Crystal  Symmetry  Case  Functional  Remark  Result
BaMg2CdAl2Ge2O10F2  C2, #5  -  HSE06 hybrid DFT  -  magnetization M 0.00 μ_B/atom
Ca3Sc4O9  C2/m  -  HSE06 hybrid DFT  -  Heyd–Scuseria–Ernzerhof (HSE06) bulk modulus B 152 GPa; G_HSE06 82 GPa; elastic modulus E at the HSE06 level 208 GPa
Sr2TbMoO6  C2/m, #12  -  r2SCAN+U  4f moments left out  largest local moment 0.52 μ_B; spontaneous magnetization 0.00 T; energy of the lowest non-ferromagnetic order relative to the ferromagnetic state -11 meV per magnetic atom
(010) LaY2W2N7 surface  Cmc2_1, #36  -  r2SCAN meta-GGA  -  ionization potential (IP) 5.30 eV
(010) delta-FeAl3Si2 surface  Pbcn, #60  without spin polarization  r2SCAN meta-GGA  -  workfunction 4.32 eV
AgVO4  C2/c, #15  -  r2SCAN+U  -  ρ 4.32 g/cm^3; energy relative to competing phases 97 meV/atom
Fe2Pd2Pt  P4/m  -  r2SCAN meta-GGA  -  calculated bandgap 0.00 eV
Li2MgBr4  Fmmm, #69  -  DD-r2SCANH with spin-orbit coupling  -  DD-r²SCANH E_g(min. direct) − E_g(fundamental) 0.04 eV